{"compound": "lithium yttrium lutetium phosphide Li6YLuP4", "space_group": "C2/m", "method": "PET-OMAD-S (machine-learned potential)", "Hill-averaged shear modulus GH [GPa]": 50.19, "VRH-averaged elastic modulus E [GPa]": 118.5, "Poisson's ratio (Hill)": 0.180, "polycrystalline longitudinal sound velocity [km s⁻¹]": 5.769, "transverse acoustic velocity vT in polycrystalline form [km s⁻¹]": 3.603, "θD from elastic constants [K]": 475.3}
{"compound": "Cu-Ag compound Cu8Ag", "space_group": "I4/mmm", "method": "PBEsol+SOC", "DOS within ~0.2 eV of EF [states/eV per atom]": 0.303}
{"compound": "VPd", "space_group": "P4/mmm", "method": "r²SCAN", "lowest ω_opt(Γ) (< 0 if imaginary) [cm-1]": 165.6}
{"compound": "GaAl2B2N5", "space_group": "Cm", "system": "+3.6% shear strain between [001] and [010]", "method": "HSE", "average distance from each atom to its closest neighbor [Å]": 1.669, "shortest B–X distance (X in the first shell) [Å]": 1.561, "longest center-to-vertex distance in the B coordination polyhedron [Å]": 1.761}
{"compound": "CSn3", "space_group": "P3m1", "method": "HISS", "DOS within ~0.4 eV of EF [states/eV per atom]": 0.280}
{"compound": "Ca-Pd-Ni-Zn compound Ca2PdNiZn", "space_group": "Imm2", "system": "P = 20 GPa", "method": "HSE12", "DOS within ~0.2 eV of EF [states/eV per atom]": 0.312}
{"compound": "Ba2AgCu", "space_group": "R3m", "system": "-2% biaxial strain in the (11-20) plane", "method": "r2SCAN+rVV10+SOC", "DOS within ~0.2 eV of EF [states/eV per atom]": 0.685, "average electron speed at the Fermi level [10⁵ m/s]": 3.641, "E_strain [meV per atom]": 3.112, "average in-plane stress (tensile positive) [GPa]": -0.666}
{"compound": "cadmium mercury telluride Cd3HgTe4", "space_group": "R3m", "system": "P = 1 GPa", "method": "Stillinger-Weber (force field)", "remark": "without LO-TO splitting", "maximum zone-center phonon frequency (no LO-TO splitting) [cm-1]": 206}
{"compound": "AgInZrSe3", "space_group": "P21/m", "method": "MGGAC", "hole conductivity effective mass (directional harmonic mean) [mₑ]": 0.431}
{"compound": "barium strontium zinc nitride BaSrZnN2", "space_group": "I4mm", "method": "r²SCAN", "volume per atom [A^3/atom]": 21}
{"compound": "RhBaAsO6", "space_group": "P312", "method": "HSE", "calculated band-gap energy [eV]": 1.6}
{"compound": "CdBeSr4P2As2", "space_group": "Pm", "method": "MACE-MPA-0 (machine-learned potential)", "Hill-averaged shear modulus GH [GPa]": 17.17, "VRH-averaged elastic modulus E [GPa]": 43.98, "Poisson's ratio (Hill)": 0.280, "polycrystalline longitudinal sound velocity [km s⁻¹]": 3.762, "transverse acoustic velocity vT in polycrystalline form [km s⁻¹]": 2.078, "θD from elastic constants [K]": 225.6}